We ran r²SCAN on the rubidium calcium oxide Rb6CaO4 (P6_3mc) and found that its average Bader volume of Rb is 25.9 Å3, its average Bader volume of Ca is 12.8 Å3 and its average Bader volume of O is 20.5 Å3.
When HfAgAuZn (F-43m) is calculated with r²SCAN, the average Bader volume of Hf is 14.1 Å3, the average Bader volume of Ag is 17.5 Å3, the average Bader volume of Au is 22.1 Å3 and the average Bader volume of Zn is 15.3 Å3.
We ran r²SCAN on the iron aluminum germanide Fe2AlGe (P4/mmm) and found that its average Bader volume of Fe is 14.3 Å3, its average Bader volume of Al is 6.7 Å3 and its average Bader volume of Ge is 13.8 Å3.
When YAg3Zn8 (P3m1) is calculated with r²SCAN, the average Bader volume of Y is 15.3 Å3, the average Bader volume of Ag is 19.4 Å3 and the average Bader volume of Zn is 15.0 Å3.
We ran r2SCAN+rVV10 on the rubidium potassium zinc antimonide Rb2K2ZnSb2 (R-3m) and found that its average Bader volume of Rb is 34.6 Å3, its average Bader volume of K is 27.3 Å3, its average Bader volume of Zn is 30.5 Å3 and its average Bader volume of Sb is 69.6 Å3.
When the sodium strontium europium fluoride Na2SrEuF8 (I-4m2) is calculated with r²SCAN, the average Bader volume of Na is 8.3 Å3, the average Bader volume of Sr is 15.8 Å3, the average Bader volume of Eu is 13.4 Å3 and the average Bader volume of F is 15.2 Å3.
We ran r²SCAN on the vanadium copper germanide V12CuGe3 (Pmmm) and found that its average Bader volume of V is 11.8 Å3, its average Bader volume of Cu is 16.0 Å3 and its average Bader volume of Ge is 18.3 Å3.
When the silver gallium selenide Ag9GaSe6 (P2_13) is calculated with r²SCAN, the average Bader volume of Ag is 19.9 Å3, the average Bader volume of Ga is 13.8 Å3 and the average Bader volume of Se is 26.2 Å3.
We ran r2SCAN+U on the zinc nickel iron oxide Zn3Ni5Fe16O32 (P1) and found that its average Bader volume of Zn is 10.7 Å3, its average Bader volume of Ni is 8.5 Å3, its average Bader volume of Fe is 8.1 Å3 and its average Bader volume of O is 12.1 Å3.
We ran r²SCAN on Sc5Ru4Cu (P4/mmm) and found that its average Bader volume of Sc is 10.3 Å3, its average Bader volume of Ru is 23.0 Å3 and its average Bader volume of Cu is 20.8 Å3.
We ran r2SCAN+rVV10 on C8H12CuN6O8 (P2_1/c) and found that its average Bader volume of Cu is 9.3 Å3, its average Bader volume of C is 9.3 Å3, its average Bader volume of O is 15.2 Å3, its average Bader volume of N is 10.7 Å3 and its average Bader volume of H is 4.1 Å3.
When the Pd-Pt-In compound Pd5Pt6In (Immm) is calculated with r²SCAN, the average Bader volume of Pd is 14.3 Å3, the average Bader volume of Pt is 16.8 Å3 and the average Bader volume of In is 12.9 Å3.
We ran r2SCAN+rVV10 on C22H26CdN4O6 (C2) and found that its average Bader volume of N is 13.4 Å3, its average Bader volume of H is 5.7 Å3, its average Bader volume of Cd is 16.0 Å3, its average Bader volume of C is 9.1 Å3 and its average Bader volume of O is 16.3 Å3.
When CaPt2Au4 (I4/mmm) is calculated with r²SCAN, the average Bader volume of Ca is 12.9 Å3, the average Bader volume of Pt is 18.2 Å3 and the average Bader volume of Au is 20.1 Å3.
When V2NiPd3 (Pmm2) is calculated with r²SCAN, the average Bader volume of V is 10.2 Å3, the average Bader volume of Ni is 12.5 Å3 and the average Bader volume of Pd is 16.3 Å3.
We ran r2SCAN+rVV10 on Ba3BiO3Cl3 (Pnma) and found that its average Bader volume of Ba is 25.6 Å3, its average Bader volume of Bi is 30.0 Å3, its average Bader volume of O is 16.6 Å3 and its average Bader volume of Cl is 31.7 Å3.
When the sodium thallium indium iodide NaTl2InI4 (P2/m) is calculated with r2SCAN+rVV10, the average Bader volume of Na is 10.9 Å3, the average Bader volume of Tl is 33.7 Å3, the average Bader volume of In is 30.9 Å3 and the average Bader volume of I is 51.8 Å3.
When Sc5Tl6 (Immm) is calculated with r²SCAN, the average Bader volume of Sc is 13.5 Å3 and the average Bader volume of Tl is 33.4 Å3.
When the Fe-Co-Ni-Pt compound FeCoNiPt (Pmmm) is calculated with r²SCAN, the average Bader volume of Fe is 10.1 Å3, the average Bader volume of Co is 10.6 Å3, the average Bader volume of Ni is 10.9 Å3 and the average Bader volume of Pt is 17.6 Å3.
We ran r2SCAN+rVV10 on C12H20N2O6 (P-1) and found that its average Bader volume of C is 7.2 Å3, its average Bader volume of H is 5.1 Å3, its average Bader volume of O is 17.0 Å3 and its average Bader volume of N is 12.6 Å3.
When ScAg4 (I4/mmm) is calculated with r²SCAN, the average Bader volume of Sc is 11.4 Å3 and the average Bader volume of Ag is 19.9 Å3.
We ran r2SCAN+rVV10 on Sr2Sc2Sb2S (I4/mmm) and found that its average Bader volume of Sr is 22.0 Å3, its average Bader volume of Sc is 12.6 Å3, its average Bader volume of Sb is 52.0 Å3 and its average Bader volume of S is 24.6 Å3.
When BaTh(PO4)2 (C2/c) is calculated with r²SCAN, the average Bader volume of Ba is 24.4 Å3, the average Bader volume of Th is 16.8 Å3, the average Bader volume of P is 2.7 Å3 and the average Bader volume of O is 14.5 Å3.
When the zirconium aluminum nitride Zr2AlN (R-3m) is calculated with r²SCAN, the average Bader volume of Zr is 14.6 Å3, the average Bader volume of Al is 24.3 Å3 and the average Bader volume of N is 12.2 Å3.
When the vanadium ruthenium germanide V2Ru3Ge (Cmmm) is calculated with r²SCAN, the average Bader volume of V is 9.2 Å3, the average Bader volume of Ru is 16.6 Å3 and the average Bader volume of Ge is 12.3 Å3.
When Mg3Ir2Ga (Fd-3m) is calculated with r²SCAN, the average Bader volume of Mg is 6.7 Å3, the average Bader volume of Ir is 34.1 Å3 and the average Bader volume of Ga is 12.5 Å3.
We ran r2SCAN+rVV10 on KCaBeCl5 (C2/c) and found that its average Bader volume of K is 22.1 Å3, its average Bader volume of Ca is 13.1 Å3, its average Bader volume of Be is 1.9 Å3 and its average Bader volume of Cl is 34.4 Å3.
When the zirconium iridium silicide Zr2IrSi2 (Immm) is calculated with r²SCAN, the average Bader volume of Zr is 14.3 Å3, the average Bader volume of Ir is 23.8 Å3 and the average Bader volume of Si is 15.6 Å3.
We ran r2SCAN+U+rVV10 on CsRbMn2Cl6 (P63/mmc) and found that its average Bader volume of Cs is 35.8 Å3, its average Bader volume of Rb is 28.6 Å3, its average Bader volume of Mn is 11.0 Å3 and its average Bader volume of Cl is 30.1 Å3.
When the Sr-Mg-Al compound Sr2MgAl3 (R-3m) is calculated with r²SCAN, the average Bader volume of Sr is 20.7 Å3, the average Bader volume of Mg is 10.3 Å3 and the average Bader volume of Al is 33.0 Å3.
We ran r2SCAN+U on the strontium manganese fluoride SrMnF6 (R-3m) and found that its average Bader volume of Sr is 16.3 Å3, its average Bader volume of Mn is 6.1 Å3 and its average Bader volume of F is 12.8 Å3.
We ran r2SCAN+rVV10 on C9H15NO3 (P21) and found that its average Bader volume of C is 7.8 Å3, its average Bader volume of H is 6.4 Å3, its average Bader volume of O is 14.8 Å3 and its average Bader volume of N is 15.8 Å3.